DFT results

With PET-OMAD-S (machine-learned potential), we obtain for Ta2Pd (space group P4/nmm) (+1.5% shear strain between [001] and [100]) (remark: without LO-TO splitting) a top optical phonon of 187 cm-1.
Calculations on GaIr2Zr (space group I4/mmm) with r2SCAN meta-GGA yield a volume of 15.8 Å³/atom.